First-principles data

Compound & Symmetry & System & Functional & Remark & Result \\
\hline
Al4PAs2Sb & Amm2 & N substituting for As, 1 in 12 & r2SCAN meta-GGA & - & theoretical largest energy gap near the Fermi level 0.666 eV; theoretical E$_{gap}$ (HOMO-LUMO) 0.666 eV \\
AlIn$_{2}$N$_{6}$Sc$_{3}$ & Pm, monoclinic & neutral N vacancy defect (site 2 of 6), 48-atom cell, from the pure elements & HSE06 hybrid DFT & doubtful: it includes the strain energy of another functional's geometry & formation energy 3.21 eV \\
MgRu6As4 & P-6m2 & - & r2SCAN meta-GGA & - & cell length a 7.213 Å; c-axis lattice parameter 3.663 Å \\
CaO$_{8}$S$_{2}$Sr & P$\bar{3}$m1, trigonal & Cl incorporated on the O sublattice (1-fold site), 1 in 24 & DFT (PBEsol) & - & substitutional energy 3.07 eV \\